DFT results

A neutral S atom on P's site in H-covered GaP(001)-2×2 (one H on each dimer, 1.18 nm² cell) was studied in rev-vdW-DF2//r2SCAN+rVV10 (remark: r2SCAN+rVV10 missed its lab check; includes a rearrangement of the surface), where its segregation energy from the ninth atomic layer to the top atomic layer (a covered site) (negative if favourable) equals -0.43 eV, its segregation energy from the ninth atomic layer to the top atomic layer (a threefold site next to one anion) (negative if favourable) equals -0.79 eV, its segregation energy E(atomic layer 3) − E(atomic layer 9) equals -0.26 eV and its E_seg (atomic layer 9 → 5, negative = favorable) equals -0.11 eV.